transition-state theory on RPBE with r2SCAN+rVV10's prefactor run on one Ag atom adsorbed on the (0001) face of Ru whose fcc hollows are saturated with H (remark: the same calculation in r2SCAN+rVV10 missed its lab check on barriers) finished: hop frequency per pathway in the easiest direction at 25 °C = 8.3e+08 s⁻¹, hop frequency per pathway in the easiest direction at 100 °C = 3.6e+09 s⁻¹, hop frequency per pathway in the easiest direction at 250 °C = 2e+10 s⁻¹, hop frequency per pathway in the easiest direction at 400 °C = 5e+10 s⁻¹